Simulation summary

formula & space group & case & method & remark & result \\
\hline
ZnInGaO₄ & R3m & In vacancy, ordered model, q = -3, n_def = 1×10²⁰ cm⁻³, T = 300 K, BTE-RTA without phonon-carrier scattering & PBEsol (partly with r2SCAN force constants) + T-matrix and Boltzmann transport & the same calculation in r2SCAN missed its lab check on dopants that give free carriers; the defect's scattering is probably a little low; the real, disordered material conducts heat much less well; a lower structure may have been missed; this charge state may not be the stable one & cut-off frequency below which phonon modes account for 50% of the lattice heat conduction 1.3 THz; phonon MFP Λ at κ_cum/κL = 50% 200 nm \\
the reaction Ni(CH2CHCH2)2(g) + 2 SiH3CH3(g) → NiSi2(s) + 2 CH3CHCH2(g) + H2(g) + 2 CH4(g) & - & - & ωB97M(2) with measured sublimation enthalpies and rev-vdW-DF2's formation energy of the solid & the same calculation in ωB97M-V missed its lab check & enthalpy of reaction at 298 K -2.31 eV \\
C₂H₅_ads → CH₃CH_ads + H_ads on aluminum-terminated Al₃Ti(110) & - & - & RPBE//rev-vdW-DF2 & - & reaction barrier measured from the adsorbed reactant 1.39 eV \\
amorphous InGaZnO_x (In/Ga/Zn molar ratio 2/2/1) & - & O atom (neighbours Zn at 2.04 Å (which has 4 O), In at 2.06 Å (5 O), In at 2.25 Å (5 O), Zn at 2.27 Å (4 O); 2.63 Å from the defect) at interstitial H (charge -1; as H on metal; nearest metals Ga at 1.7 Å, Zn at 1.7 Å, In at 3.0 Å, Ga at 3.0 Å and In at 3.2 Å) & LAK on r2SCAN geometries & such values missed their lab check; a learned potential made the glass; usually not the lowest form at this charge; includes a lasting rearrangement of the glass & ¹⁷O C_Q 2.61 MHz; η (EFG) 0.89 \\
gaseous GeCl3(O2CH)⁻ & - & doublet, anion of: trichloro(formato)germane & ωB97X-D3(BJ) & - & Ge partial atomic charge (Hirshfeld) 0.30 e; least positive Hirshfeld charge at a single Cl center -0.33 e; highest Hirshfeld charge on any Cl atom -0.26 e; Hirshfeld charge on the formato ligand -0.38 e; unpaired spin population on germanium from Hirshfeld analysis 0.43; lowest integrated spin density on a single Cl atom (Hirshfeld partitioning) 0.07 \\
freestanding single layer of puckered SnS missing two neighboring sulfur atoms from one plane & - & - & rev-vdW-DF2 & the same atoms are lower as another defect; not checked against measurements & complex binding energy (positive = bound) for neutral pair from neutral constituents 0.03 eV \\
silanol-terminated SiO₂ (α-cristobalite, (101) face) with 4.9 single ≡Si–OH sites per nm² & - & F atom (bonded to Si of the surface) of reacted XeF2 (split into FHOXe (with OH from the slab, with no bond to the surface) and F (on Si)), adsorbed at an areal density of 0.61/nm² & PBEsol ΔSCF on r2SCAN+rVV10 geometries & not checked against measurements; other products may be lower & EB(F 1s) − EB(F 1s, F bonded to Xe in XeF₂ gas) 0.93 eV \\
the reaction Ir(acac)(CO)2* → Ir(acac)(CO)* + CO* on Ir(111) precovered with 7.4 Si per nm² & - & 1.61 nm² cell, acac: acetylacetonate & harmonic transition-state theory on rev-vdW-DF2 & this method missed its lab check on clean surfaces' barriers; only an estimate, as no saddle converged; may be too fast, as any rise to the separated fragments isn't counted & 200 °C forward rate constant, log10(k/s⁻¹) 7.6; 300 °C forward rate constant, log10(k/s⁻¹) 8.6; 400 °C forward rate constant, log10(k/s⁻¹) 9.4; log10 of the fraction of gas-phase collisions with the surface that lead to reaction at 300 °C 0.0 \\